Calculated properties

| Compound | Symmetry | System | Theory | Remark | Result |
|---|---|---|---|---|---|
| Pd_2 on H-terminated Si(100)-(2×1), one H per dimer atom | - | lowest-energy configuration found, surface reaction allowed | rev-vdW-DF2 | the same calculation in r2SCAN+rVV10 missed its lab check; an atom lies within the surface; it reacts with the surface, and a lower structure may well be missing | binding energy per atom relative to isolated adatoms (positive = bound) -0.01 eV; ΔE per atom relative to bulk metal 0.44 eV; energy released per atom on forming the adsorbed cluster from free gas-phase atoms (positive if exothermic) 3.58 eV |
| hydroxylated MgO(111), with 13.1 bridging OH per nm², after replacing 1.1 OH per nm² by F | - | 0.92 nm² cell | r²SCAN+rVV10 | - | number of cleaved back bonds in the supercell 0 |
| amorphous phase of Ru₇₂W₁₈N₁₀ | - | static configuration from a melt quench | LDA + Kubo-Greenwood on PBEsol geometries | the same calculation in r2SCAN missed its lab check on glasses; a learned potential made the glass | zero-temperature resistivity 111 uOhm cm |
| scission of a ring bond in cyclo[C(CH₃)(NCH₃)N(CH₃)Si]*, yielding SiC(CH₃)(NCH₃)₂*, on Ni(111) | - | - | optB88-vdW//rev-vdW-DF2 | not checked against measurements; a bond is so stretched that an adsorbate may be little more than its pieces | reaction energy with each species adsorbed separately 1.17 eV |
| one Se atom on free-standing graphene with a divacancy whose 4 rim atoms are replaced by O | - | - | RPBE-D3(0) on r²SCAN+rVV10 geometries | r2SCAN+rVV10 missed the one such barrier measured; bonds of the sheet break open; the atom probably desorbs more easily than it passes; partly strain, at r2SCAN+rVV10's lattice constant | energy barrier for passing through the sheet from the landing site 2.18 eV |
| Nb substituting for Te in free-standing monolayer 2H-MoTe₂ | - | - | dielectric-dependent range-separated hybrid r²SCAN | the defect holds the carrier little better than the perfect sheet does; such values missed their lab check | E(-/2-) - E_VBM 2.12 eV; E_CBM - E(-/2-) -0.22 eV; vacuum-aligned ε(-1/-2) -3.28 eV |
| the gas-phase oxygen transfer Pt(acac)2 + N2O → PtO(acac)2 + N2 | - | acac: acetylacetonate | r²SCAN-D4//ωB97X-D3(BJ) | the same calculation in ωB97M-V missed its lab check on transition metals' reaction enthalpies | H(products) − H(reactants) at 298 K 70.1 kJ/mol |
| α-cristobalite SiO₂(101) with a single-silanol density of 4.9 nm⁻² | - | band of the umbrella of CH3 bonded to N (one mode per cell) at the reacting site after the step O-HfCl3* + MeNH2 → O-HfCl2(NHMe)* + HCl (earlier: HfCl4 binds at O-H and loses Cl as HCl), 1.6 nm² surface cell | PBEsol | such values missed their lab check in r2SCAN+rVV10; another conformer than in r2SCAN+rVV10; the product may have lower forms | harmonic vibrational frequency 1385 cm⁻¹ |
| ligand redistribution RuH(O)F₃(g) + AlH₃(g) → RuH₂(O)F₂(g) + AlH₂F(g) | - | - | ωB97X-D3(BJ) | - | new Al–F bond length in the second product 1.66 Å; Mayer bond index for the Al-F bond formed in the second product 1.08; partial atomic charge of aluminum in the second product (Hirshfeld method) 0.61 e |
| AlN(000-1) with adsorbed H | - | reaction GaH(g) + H* → GaH2* (insertion in a surface bond) at a surface N atom, fractional H surface coverage 0.75, slab supercell with 1.00 nm² surface area per side | transition-state theory on rev-vdW-DF2//r²SCAN+rVV10 | not checked against measurements | log₁₀ of the rate of crossing the barrier from the gas, per free site, in s⁻¹, at p = 1 Torr and T = 1100 °C 3.6; log₁₀ of the rate of crossing the barrier from the gas, per free site, in s⁻¹, at p = 1 Torr and T = 1350 °C 3.6; log₁₀ of the rate of crossing the barrier from the gas, per free site, in s⁻¹, at p = 1 Torr and T = 1600 °C 3.7; log10 of the rate coefficient in s⁻¹ for crossing the barrier out of the adsorbed state at 1100 °C 9.0; log10 of the rate coefficient in s⁻¹ for crossing the barrier out of the adsorbed state at 1350 °C 9.7; log10 of the rate coefficient in s⁻¹ for crossing the barrier out of the adsorbed state at 1600 °C 10.2 |
| the gas-phase ligand exchange VOCl3 + Al(C2H5)3 → VO(C2H5)Cl2 + Al(C2H5)2Cl | - | - | ωB97M-V//ωB97X-D3(BJ) | - | κ_Eck at 100 °C for the highest-lying TS 1; κ_Eck at 200 °C for the highest-lying TS 1; κ_Eck at 300 °C for the highest-lying TS 1; κ_Eck at 400 °C for the highest-lying TS 1 |
| a-In-Zn-O (cation ratio In:Zn = 2:1) | - | Zn atom (bonded to 4 O; 2.88 Å from the defect) at interstitial H (charge +1; as a hydroxyl; nearest metals Zn at 2.3 Å, Zn at 2.4 Å, In at 2.7 Å, Zn at 2.9 Å and In at 2.9 Å) | r2SCAN | not checked against measurements; a learned potential made the glass; without the cell's charged background, about 0.2 eV higher per unit of positive charge; with the core hole its sign may differ | initial-state Zn 1s core-level binding energy shift relative to the Zn average in the defect-free film -0.01 eV; Zn 1s binding energy shift in the initial-state approximation, relative to the same atom without the defect -0.07 eV |
| terbium-doped ZrO₂ in the polar Pca2_1 phase, Tb on 12.5% of cation sites with compensating V_O on 3.12% of O sites | - | zero stress, single Zr₂₈Tb₄O₆₂ SQS, single domain, axis 1 ∥ long axis, axis 3 ∥ P (fluorite reference) | r²SCAN+rVV10 | a more distorted form of the stress-free polar phase is lower | e33 (clamped-ion) 0.54 C/m2; internal-strain contribution to the piezoelectric constant e33 -1.65 C/m2; clamped-ion component C33 of the elastic tensor 412 GPa |
| ZnTe | - | N atom occupying a Te lattice site, charge state -1, free-carrier scattering neglected | PBEsol (partly with r²SCAN force constants) + T-matrix and Boltzmann transport | the same calculation in r2SCAN missed its lab check on dopants that give free carriers; the defect's scattering is probably a little low | phonon thermal conductivity at room temperature and a defect density of 1 × 10¹⁷ cm⁻³ 21.6 W m⁻¹ K⁻¹; 300 K lattice thermal conductivity at a defect density of 1E18 cm-3 21.5 W m⁻¹ K⁻¹; kL (300 K, defect conc. 1e19 cm⁻³) 20.4 W m⁻¹ K⁻¹; κL at room temperature with 1 × 10²⁰ defects/cm³ 14.3 W m⁻¹ K⁻¹; lattice thermal conductivity at room temperature for a defect concentration of 1 × 10²¹ cm⁻³ 5.29 W m⁻¹ K⁻¹ |
| fluorinated m-ZrO₂(-111) with 18.0 F/nm² | - | reaction Zr* + 4 F* + HCl(g) → Zr vacancy + ZrF3Cl(g) + HF(g) at a top Zr atom (originally bonded to 6 F; already out on the surface, 6.4 Å from its lattice site), on a reconstructed surface, cell area 1.33 nm² | HSE06-D3(BJ)//r²SCAN+rVV10 | r2SCAN+rVV10 missed its lab check on which materials etch; the surface has many rebuilt forms, and lower ones may exist; the surface is metastable, as it has a lower form | ΔE_overall per atom removed 2.60 eV |
| Co | P6₃/mmc | randomly distributed O interstitials, concentration of 3.1 per 100 lattice sites, magnetic moments initialized parallel | PBEsol | - | typical O–O NN distance 4.85 Å; typical nearest-neighbor distance from O to Co 1.87 Å; typical Co–Co NN distance 2.40 Å |
| hydroxyl-covered monoclinic HfO₂(-111) with OH densities of 2.3 nm⁻² (terminal) and 2.3 nm⁻² (bridging) | - | surface Hf atom (bonded to 7 O; 1.8 Å below the adsorbate-free surface's top heavy atom) beside intact adsorbed AlMeCl2, 0.76 nm⁻² coverage | HSE06 ΔSCF on r²SCAN+rVV10 geometries | its lab check passed, but had no case like this; a bond of the surface opens; less sure for a transition metal in a compound | hafnium 4f7/2 core-electron binding energy shift (ΔCEBE) from the same level in the substrate 0.16 eV |
| nitrided SiO₂/4H-SiC (polar faces) | - | C atom (bonded to 1 O at 1.43 Å and 3 Si at 1.91 to 1.95 Å; 3.1 Å from the defect's centre; 0.8 Å into the 4H-SiC from the interface at the C face (000-1) of 4H-SiC) at interstitial H (charge +1; 0.1 Å into the amorphous SiO2 from the interface at the C face (000-1) of 4H-SiC) in a stack | r²SCAN ΔSCF on HSE06 geometries | atoms' shifts narrowly missed their lab check; one small model of the interface | C 1s core-level shift (CLS) referenced to the average binding energy inside the 4H-SiC with the defect absent 2.86 eV |
| clean platinum (111) surface | - | ordered monolayer of the thiol C7H8S (R-SH → RS* + ½ H2, R = benzyl), 4.28 molecules/nm², 2 per cell | BEEF-vdW on rev-vdW-DF2 geometries | this kind of calculation missed its lab check; such changes were mostly too negative | change in work function after coating (Δφ) -2.04 eV |
| reaction Ru(C2H5)Cp(CO)2* → Ru(cyclo[CCHCHCHCH])(C2H5)(CO)2* + H* on Ru(10-15) precovered with 1.8 (Cp) per nm² | - | supercell area of 1.69 nm² | RPBE//rev-vdW-DF2 | - | ETS − EIS, with the adsorbed reactant as initial state 1.01 eV; transition-state energy relative to the gas-phase reactant 0.47 eV |
| a-Ga-Zn-O (cation ratio Ga:Zn = 1:2) | - | Ga atom (neighbours O at 1.83, 1.85, 1.87 and 1.92 Å; nearest metal Ga at 3.13 Å; 2.21 Å from the defect) at interstitial H (charge +1; as a hydroxyl; nearest metals Ga at 2.2 Å, Ga at 2.4 Å, Zn at 2.5 Å, Zn at 2.7 Å and Zn at 2.9 Å) | r2SCAN | such values missed their lab check; a learned potential made the glass | quadrupole interaction constant C_Q of the ⁷¹Ga nucleus 17.1 MHz; quadrupolar asymmetry parameter ηQ 0.59 |
| m-ZrO₂ | - | C atom occupying an O lattice site, on O bonded to 3 Zr at 2.09 Å on average, magnetization 2 μB per cell at charge +2 and 1 μB per cell at charge +1, not the lowest-energy form at charge +1 | DD-r²SCAN | one charge is never the lowest (negative U); the spin is unsure; the host also self-traps holes; such barriers missed their lab check, and real ones can be far lower | classical barrier to hole trapping by the defect in charge state +1, from configuration-coordinate curves 1.33 eV; activation barrier for capture of a hole at charge +1, Marcus model 1.31 eV |
| HI on Mo₃Si(110) with Si termination and an I precoverage of 6.7 per nm² | - | supercell area of 1.35 nm² | rev-vdW-DF2 | - | q_ads (Bader) -0.05 e; adsorption-induced work function change 0.20 eV; wavenumber of the stiffest harmonic adsorbate mode 1880 cm⁻¹ |
| non-crystalline In–Ga–Zn oxide with [In]:[Ga]:[Zn] = 1:1:2 | - | Zn atom (bonded to 4 O; 3.24 Å from the defect) at an O vacancy with one H 2.1 Å away (charge -1; as H on metal; the missing O was bonded to 2 Ga and 1 Zn; the metals nearest to the vacant site are Ga at 1.4 Å, Ga at 1.4 Å, Zn at 2.1 Å, In at 3.1 Å and Zn at 3.1 Å) | r2SCAN | not checked against measurements; a learned potential made the glass; metals trap two of the electrons, and in HSE06 such forms are almost never as stable as charge +1; without the cell's charged background, about 0.2 eV higher per unit of positive charge; with the core hole its sign may differ | initial-state Zn 1s core-level binding energy shift relative to the Zn average in the defect-free film -0.30 eV; Zn 1s binding energy shift in the initial-state approximation, relative to the same atom without the defect 0.15 eV |
| a shorted capacitor of polar (Pca21) Hf0.5Zr0.5O2 (111) between Pt(111) electrodes | - | 6 cation planes thick, ordered alloy, fcc Pt strained to fit the film, abrupt single-domain model, polarization counted from cubic fluorite, with 1/2 O removed and 1/2 N added for each outermost cation at its top interface, at the top electrode | PBEsol with a finer k-mesh on r²SCAN+rVV10 geometries | the same calculation in r2SCAN+rVV10 missed its lab check; an electrode reconstructed; includes any change in the interface's bonding | Φn(P away from electrode) − Φn(P toward electrode) -0.08 eV |
| clean aluminum (111) surface | - | ordered monolayer of the carboxylic acid C12H24O2 (R-COOH → RCOO* + ½ H2, R = undecyl), 4.84 molecules/nm², 1 per cell | r²SCAN+rVV10 on rev-vdW-DF2 geometries | not checked against measurements; a thicker slab binds a little more weakly | average reaction energy per adsorbate (uncoated surface and gas as reference, negative = favourable) -2.64 eV |
| amorphous Si₃N₄ surface carrying 4.3 × 10¹⁴ NH₂/cm² and 4.3 × 10¹⁴ NH/cm² | - | band of the symmetric N-H stretch of weakly hydrogen-bonded NH2 bonded to Si (one mode per cell) at the reacting site after the step N-H* + SiMe3(NMe2) → N-SiMe3* + HNMe2, 1.2 nm² surface cell | rev-vdW-DF2 | not checked against measurements; one small patch, and a learned potential made the glass; the product may have lower forms | infrared intensity I⊥ (per cell, field perpendicular to the surface plane) 3.3 km/mol |
| InN | - | Pd at an interstitial site | HSE06 | an unsure finite-size correction; a lower state may be missing; less sure for a partly filled d or f shell; a charge may not be stable; this method missed its lab check | E(2+/+) - E_VBM 0.25 eV; E_CBM - E(2+/+) 0.43 eV |
| Al(CH₃)₂/RhAl(110) adsorption system (Al/Rh-terminated, precovered with 15.8 Rh atoms nm⁻²) | - | supercell area of 1.01 nm² | r²SCAN+rVV10//rev-vdW-DF2 | the same calculation in rev-vdW-DF2 missed its lab check on clean surfaces; an adsorbed state may be short-lived | E_form (ref. Al(s), CH₄(g), H₂(g)) -0.73 eV; adsorption energy difference from the bare surface (positive if weaker) -0.51 eV |
| gaseous GaH3(SMe2) | - | name: (dimethyl sulfide)trihydridogallium | binary-encounter-Bethe (BEB) theory on G0W0 levels//ωB97X-D3(BJ) | not checked against measurements | electron energy at the ionization cross section maximum 69 eV |
| SiH₃Cl* → SiH₂Cl* + H* on tetragonal MoSi₂(112), Si-terminated, 9.7 CO nm⁻² precoverage | - | supercell area of 1.24 nm² | harmonic transition-state theory on rev-vdW-DF2 | this method missed its lab check on clean surfaces' barriers; the surface itself rearranges; the layer rearranges into a lower form than its reference; an adsorbed state may be short-lived; the layer has a lower arrangement that the search missed; counts from the reactant's rearranged layer; the top may be too high, as its layer is in a higher form than the reactant's; may include a further rebuilding of the surface | base-10 logarithm of the forward reaction rate constant in s⁻¹ at 200 °C -9.8; base-10 logarithm of the forward reaction rate constant in s⁻¹ at 300 °C -6.0; base-10 logarithm of the forward reaction rate constant in s⁻¹ at 400 °C -3.3 |
| Ir | Fm-3m | cleavage fracture on a (111) plane decorated with Si_Ir substitutional defects, 3.91 Si atoms/nm² (1 per 4 primitive surface cells), charge-neutral supercell, cleaved between atomic layers 2.22 Å apart | RPBE on rescaled r²SCAN geometries | the same calculation in r2SCAN missed its lab check | change in relaxed cleavage energy per silicon atom (energy of segregation from the crystal to the cleaved surface, negative means embrittlement) -0.59 eV; relative change in relaxed work of separation with respect to the pure crystal -8.6 % |